DFT results

| crystal | system | method | remark | result |
|---|---|---|---|---|
| 2-dimethylaminoethanol adsorbed on hydroxylated α-Al2O3(0001), with 15.3 bridging OH per nm² | coverage 0.73 per nm², intact | r²SCAN+rVV10 | - | E_def(surface) 0.09 eV; E(adsorbate in adsorbed geometry) − E(relaxed free adsorbate) 0.15 eV; adsorbate-slab interaction energy, excluding deformation energies -1.28 eV; Ec^nl contribution to E_ads -0.37 eV |
| H2S on a suspended single layer of WSe2 | coverage 0.66 per nm², intact | r²SCAN+rVV10 | - | E_def(surface) 0.00 eV; E(adsorbate in adsorbed geometry) − E(relaxed free adsorbate) 0.00 eV; adsorbate-slab interaction energy, excluding deformation energies -0.16 eV; Ec^nl contribution to E_ads -0.11 eV; adsorption-induced change in zero-point energy 0.02 eV; highest adsorbate harmonic frequency 2695 cm⁻¹ |
| PH3 on a suspended single layer of WS2 | coverage 0.72 per nm², intact | r²SCAN+rVV10 | - | E_def(surface) 0.00 eV; E(adsorbate in adsorbed geometry) − E(relaxed free adsorbate) 0.00 eV; adsorbate-slab interaction energy, excluding deformation energies -0.17 eV; Ec^nl contribution to E_ads -0.12 eV; adsorption-induced change in zero-point energy 0.03 eV; highest adsorbate harmonic frequency 2400 cm⁻¹ |
| Hf(NMe2)4 adsorbed on amorphous Si3N4 with 4.3 NH2 and 4.3 NH per nm² | coverage 0.86 per nm², intact | r²SCAN+rVV10 | one small patch, and a learned potential made the glass; the surface is metastable, as it has a lower form; a bond of the surface opens | E_def(surface) 2.72 eV; E(adsorbate in adsorbed geometry) − E(relaxed free adsorbate) 1.58 eV; adsorbate-slab interaction energy, excluding deformation energies -5.96 eV; Ec^nl contribution to E_ads -0.83 eV |
| HCHO adsorbed on a bare TiSi2 (C54) (001) slab | coverage 0.64 per nm², intact | r²SCAN+rVV10 | the thin slab distorts; the surface is metastable, as it has a lower form | E_def(surface) 0.16 eV; E(adsorbate in adsorbed geometry) − E(relaxed free adsorbate) 2.63 eV; adsorbate-slab interaction energy, excluding deformation energies -5.37 eV; Ec^nl contribution to E_ads -0.20 eV; adsorption-induced change in zero-point energy 0.08 eV; highest adsorbate harmonic frequency 3043 cm⁻¹ |
| SF6/α-cristobalite SiO2(101), single-silanol density 4.9 nm⁻² | coverage 0.61 per nm², intact | r²SCAN+rVV10 | - | E_def(surface) 0.00 eV; E(adsorbate in adsorbed geometry) − E(relaxed free adsorbate) 0.00 eV; adsorbate-slab interaction energy, excluding deformation energies -0.30 eV; Ec^nl contribution to E_ads -0.22 eV |
| SiF2 adsorbed on hydroxylated monoclinic ZrO2(-111) with 4.5 × 10¹⁴ bridging OH per cm² | coverage 0.75 per nm², intact | r²SCAN+rVV10 | a bond of the surface opens | E_def(surface) 1.45 eV; E(adsorbate in adsorbed geometry) − E(relaxed free adsorbate) 0.24 eV; adsorbate-slab interaction energy, excluding deformation energies -3.96 eV; Ec^nl contribution to E_ads -0.23 eV; adsorption-induced change in zero-point energy 0.07 eV; highest adsorbate harmonic frequency 773 cm⁻¹ |
| GaMe3 adsorbed on TiN(111), with a full layer of O in the places of the next N, and H on one O in three | coverage 1.08 per nm², intact | r²SCAN+rVV10 | an idealized termination | E_def(surface) 0.15 eV; E(adsorbate in adsorbed geometry) − E(relaxed free adsorbate) 0.48 eV; adsorbate-slab interaction energy, excluding deformation energies -1.79 eV; Ec^nl contribution to E_ads -0.44 eV |
| AlCl3 adsorbed on Ir(111), with a quarter layer of O in fcc hollows (2×2) | coverage 0.98 per nm², intact | r²SCAN+rVV10 | - | E_def(surface) 0.29 eV; E(adsorbate in adsorbed geometry) − E(relaxed free adsorbate) 0.78 eV; adsorbate-slab interaction energy, excluding deformation energies -3.40 eV; Ec^nl contribution to E_ads -0.50 eV; adsorption-induced change in zero-point energy 0.03 eV; highest adsorbate harmonic frequency 675 cm⁻¹ |
| C2H4 on Mo(110) precovered with 0.5 ML O in threefold hollow sites, (2×1) cell | coverage 0.89 per nm², intact | r²SCAN+rVV10 | a bond of the surface opens | E_def(surface) 0.40 eV; E(adsorbate in adsorbed geometry) − E(relaxed free adsorbate) 1.89 eV; adsorbate-slab interaction energy, excluding deformation energies -3.67 eV; Ec^nl contribution to E_ads -0.34 eV; adsorption-induced change in zero-point energy 0.02 eV; highest adsorbate harmonic frequency 3103 cm⁻¹ |
| dicobalt hexacarbonyl tert-butylacetylene adsorbed on a free monolayer of MoS2 | coverage 0.72 per nm², intact | r²SCAN+rVV10 | - | E_def(surface) 0.00 eV; E(adsorbate in adsorbed geometry) − E(relaxed free adsorbate) 0.01 eV; adsorbate-slab interaction energy, excluding deformation energies -0.75 eV; Ec^nl contribution to E_ads -0.66 eV |
| H2 adsorbate on Si(111) with a complete Si–H termination layer | coverage 0.87 per nm², intact | r²SCAN+rVV10 | - | E_def(surface) 0.00 eV; E(adsorbate in adsorbed geometry) − E(relaxed free adsorbate) 0.00 eV; adsorbate-slab interaction energy, excluding deformation energies -0.02 eV; Ec^nl contribution to E_ads -0.02 eV; adsorption-induced change in zero-point energy 0.02 eV; highest adsorbate harmonic frequency 4417 cm⁻¹ |